formula & case & functional & remark & binding energy (positive if bound) relative to 2 separate atoms of interstitial F 5.3 Å into the Si (Fermi level at the VBM of Si) [eV] & binding energy (positive if bound) relative to 2 separate atoms of interstitial F 5.3 Å into the Si (Fermi level at mid-gap of Si) [eV] & binding energy (positive if bound) relative to 2 separate atoms of interstitial F 5.3 Å into the Si (Fermi level at the CBM of Si) [eV] \\
\hline
a regular Si-Si bond with added 2 F near the interface of Si4O5N2 on Si(001) & 0.1 Å into the amorphous Si4O5N2 from interface 2 & r2SCAN & one site in one model; a lower state of another sort isn't counted; not checked against measurements & 2.23 & 2.99 & 3.36 \\